Computed values

Crystal, Space group, System, Method, Remark, Result, experiment
Mn2GeTaSe6, P-1, -, r2SCAN+rVV10, -, maximum magnetic moment on an individual atom 4.34 Bohr magnetons; net magnetization 0.00 T; energy of the lowest non-ferromagnetic order relative to the ferromagnetic state -44 meV per magnetic atom, -
HfK₅O₃N, Pbca, -, r2SCAN+rVV10, -, crystallographic density D_x 3.49 g/cm3; formation energy ΔE_cp relative to the most competing phases 106 meV atom⁻¹; E_coh 4.07 eV per atom, -
Lu₃O₄, C2/c, -, r²SCAN, -, mean atomic volume 14.8 A^3/atom, -
Y2O3, Fddd, -, r²SCAN, -, crystallographic density D_x 4.62 g/cm3; formation energy ΔE_cp relative to the most competing phases 206 meV atom⁻¹; E_coh 7.02 eV per atom, "Y2O3 (Ia-3): density 5.01 g/cm³ (theoretical density), cohesive energy 6.92 eV per atom"
RuCoBO₅, C2/c, -, r2SCAN+U, -, crystallographic density D_x 5.43 g/cm3; formation energy ΔE_cp relative to the most competing phases 101 meV atom⁻¹, -
GeTeSe4, P21/c, -, r2SCAN+rVV10, -, "calculated smallest direct band-gap energy E_g,dir 1.54 eV", -
RhAlBaO₄, P4/nmm, -, r²SCAN, -, crystallographic density D_x 6.33 g/cm3; formation energy ΔE_cp relative to the most competing phases 160 meV atom⁻¹; E_coh 5.49 eV per atom, -
Ga₃S₇, Cc, -, r2SCAN+rVV10, -, mean atomic volume 22.7 A^3/atom, -
Fe₅Y₂Li₃Te₁₀, C2/m, -, r²SCAN, -, calculated E_g 0.00 eV, -
Nb₁₁CrO₁₂, I4/mmm, -, r²SCAN, -, net spin moment 0.00 μ_B/atom, -
CsRbPa2Te6, Fm-3m, -, r2SCAN+rVV10, -, rigidity modulus 20 GPa; Young's modulus 53 GPa, -
HfGdLiO₄, Pnma, -, r2SCAN+rVV10, the magnetic order is undecided, maximum magnetic moment on an individual atom 6.84 Bohr magnetons; net magnetization 0.00 T; energy of the lowest non-ferromagnetic order relative to the ferromagnetic state 0.0 meV per magnetic atom, -
V₂HfCr₄Sc₂Ba₄As₂O₈, P4/mmm, -, r²SCAN, -, mean atomic volume 16.4 A^3/atom, -
(100)-oriented ThBa₂GeO₆ surface, Fm3̄m, -, r²SCAN, -, surface energy 0.97 J/m^2, -
Zn₂MnHf, P2₁/m, compare: mixture, GGA-PBEsol, -, volume calculated with the PBEsol functional 14.44 A^3/atom; PBEsol formation energy -0.202 eV per atom; maximum local magnetic moment (PBEsol) 0.00 Bohr magnetons, -
BiAl₅P₄, P1, treated as non-magnetic, r2SCAN+rVV10, -, "calculated smallest direct band-gap energy E_g,dir 1.78 eV", -
WBaC₂, P4/nmm, -, r2SCAN+rVV10, -, mean atomic volume 17.6 A^3/atom, -
(001)-oriented BaB₃C₂N surface, C2, -, r²SCAN, -, surface energy 0.90 J/m^2, -
NiLa₂, C2/m, -, r²SCAN, -, net spin moment 0.14 μ_B/atom, -
Tl₄O₄C, P2₁, -, r²SCAN, -, net spin moment 0.00 μ_B/atom, -
RuGe2, C2/m, -, r²SCAN, -, crystallographic density D_x 8.76 g/cm3; formation energy ΔE_cp relative to the most competing phases 46 meV atom⁻¹; E_coh 4.91 eV per atom; DOS(E_F) 0.16 per eV per atom, -
Hf₅C₂, R3̄m, -, r²SCAN, -, mean atomic volume 16.9 A^3/atom, -
TaTi₃ZrN₅, R3m, -, the RPA on the bulk modulus (on r2SCAN's orbitals), -, RPA bulk modulus 292 GPa, -
Fe₃Ta, I4̄2d, -, r²SCAN, -, B_0 193 GPa, -